| formula | symmetry | case | functional | remark | result | lab value |
|---|---|---|---|---|---|---|
| Zr4Ni7Ge6 | Im-3m | neutral Vac_Zr defect, 34-atom cell, chemical potentials of the pure elements | LDA | doubtful: it includes the strain energy of another functional's geometry | formation energy 3.38 eV | - |
| CoCu2Al3(11-20) slab | P3m1 | d_slab = 8.2 Å | r2SCAN | - | net magnetic moment 0.22 μB/atom | - |
| ZrTiGeSi3 | C2 | - | MACE-MPA-0 (machine-learned potential) | - | shear modulus (Hill average) 86.66 GPa; Young's modulus (Hill average) 215.2 GPa; Poisson's ratio (Hill average) 0.242; longitudinal speed of sound in a polycrystal 6.985 km/s; transverse speed of sound in a polycrystal 4.076 km/s; elastic Debye temperature 537.5 K | - |
| BaPd2Ga | R-3m | (11-20) surface, 4.4 Å film | r2SCAN | - | surface energy 0.91 J/m2 | - |
| Rb2NbO3F(100) slab | I4mm | d_slab = 4.0 Å | r2SCAN | - | ionization energy 4.69 eV | - |
| Mg3HfZr12 | P4/mmm | neutral Vac_Zr defect (site 4 of 5), 32-atom cell, chemical potentials of the pure elements | r2SCAN | - | formation energy 2.51 eV | - |
| Tl3SCl | C2/m | neutral Tl interstitial, 30-atom cell, from the pure elements | MS1 | doubtful: it includes the strain energy of another functional's geometry | formation energy 1.12 eV | - |
| Na2ZnPH | P21/m | - | PBEsol | - | lowest optical phonon at the zone centre (negative if imaginary) 88.87 cm⁻¹ | - |
| BaEuH2Cl2 | Imma | - | vdW-DF2 | - | net magnetic moment 1.17 μB/atom | - |
| CuMoO4(110) slab | Cmcm | d_slab = 14.4 Å | PBEsol | - | largest spin moment on one atom 0.693 μB | - |
| A15 V3Sn | Pm-3n | Pt substituting for Sn, 1 in 8 | PBEsol | - | density of states within about 0.4 eV of the Fermi level 1.265 states/eV per atom | - |
| MoCu3Se4 | P-43m | neutral Se_Mo defect, 32 atoms per supercell | optB88-vdW | - | density of states within about 0.4 eV of the Fermi level 0.647 states/eV per atom | - |
| Ni3AuSb8(0001) slab | R-3 | d_slab = 10.9 Å | BEEF-vdW | - | calculated band gap 0.00 eV | - |
| Ag3CuAl3 | I4mm | - | PBEsol | - | density of states within about 0.2 eV of the Fermi level 0.274 states/eV per atom | - |
| BaTiO3 | Amm2 | Cd_Ti defect, 8.33% Cd substitution | PBEsol | - | lattice constant a 3.999 Å; lattice constant b 5.687 Å; lattice constant c 5.694 Å; mean distance from the doped site to its 6 nearest neighbours 2.217 Å; change in volume per atom 2.084 % | - |
| LuH2Br | R-3m | - | BEEF-vdW | - | calculated band gap 1.91 eV | - |
| Nb8Ir | I4/mmm | (100) surface, 14.5 Å film | r2SCAN | - | work function 3.70 eV | - |
| NbNi4(100) slab | Imma | d_slab = 7.6 Å | HSE06 | - | density of states within about 0.2 eV of the Fermi level 0.452 states/eV per atom | - |
| SrAg4Zn | P-6m2 | Cu substituting for Ag (8-fold site), 1 in 24 | HSE06 | - | substitution energy 0.21 eV | - |
| In3AlGa2P6 | Cm | - | r²SCAN+rVV10 | - | volume 22.7 Å³/atom | - |
| Al2S3 | - | Zn substituting for Al (6-fold site) in a sheet, 1 in 8 | PBEsol | - | calculated widest gap near the Fermi level 2.709 eV; calculated gap between filled and empty levels 0.000 eV | - |
| Ba8RhPt3 | R-3m | neutral Ba interstitial, 24-atom cell | HSE06 | - | density of states within about 0.4 eV of the Fermi level 0.625 states/eV per atom | - |
| Sr2As(100) slab | I4/mmm | d_slab = 7.1 Å | PET-OMat-S (machine-learned potential) | - | surface energy 0.38 J/m2 | - |
| Pd2Ni5 | R-3m | Co substituting for Ni (site 1 of 3), 20% Co | MS-B86bl | - | density of states within about 0.4 eV of the Fermi level 1.020 states/eV per atom; spin polarisation near the Fermi level -62.88 %; net spin moment of the cell 5.226 μB; largest spin moment on one atom 1.953 μB | - |
| InS | Pnnm | - | HSE06 | - | calculated widest gap near the Fermi level 2.215 eV; calculated gap between filled and empty levels 2.215 eV | band gap = 2.07 eV (β, orthorhombic, indirect) |
| HgTeSe2 | C2/m | - | LDA | doubtful: it relaxed to a cell whose proportions differ from the given one's by over 8% | lowest optical phonon at the zone centre (negative if imaginary) 52.42 cm⁻¹ | - |
| Rh3CuZn2(010) slab | Cmmm | d_slab = 18.9 Å | WC | doubtful | work function 4.82 eV | - |
| ScWN3 | P21/m | - | PET-MAD-S 1.6 (machine-learned potential) | - | volume 14.0 Å³/atom | - |
| Fe2AgAl3 | P4/mmm | - | PBEsol | - | lowest optical phonon at the zone centre (negative if imaginary) 82.23 cm⁻¹ | - |
| Li4IrO5 | I4/m | - | r2SCAN | - | lattice constant a 6.592 Å; lattice constant c 3.913 Å; density 5.860 g/cm³; mean distance to the nearest neighbour 1.945 Å; shortest distance between two atoms 1.920 Å | - |
| Ta2MoVS8 | Pmm2 | Cl_S defect (next to 2 Ta and 1 V), 6.25% Cl substitution | r²SCAN+D3(BJ) | - | density of states within about 0.4 eV of the Fermi level 0.298 states/eV per atom; spin polarisation near the Fermi level -14.76 %; net spin moment of the cell 2.91 μB; largest spin moment on one atom 1.287 μB | - |
| MgZnSiO4 | Cm | - | SevenNet-0+D3(BJ) (machine-learned potential) | - | bulk modulus 107 GPa | - |